Calculated properties

Formula  Symmetry  Case  Method  Remark  Result
diamond cubic Si  Fd-3m  Cr on Si's site, in its lowest form at each charge  r²SCAN  -  elastic dipole P at charge 0, with Pij = P δij (positive for expansion of the host) 2.1 eV
β-nickel monoaluminide  -  Zr_Ni  RPBE  not checked against measurements  principal value of the isotropic elastic dipole tensor, P (positive = expansive) 16.3 eV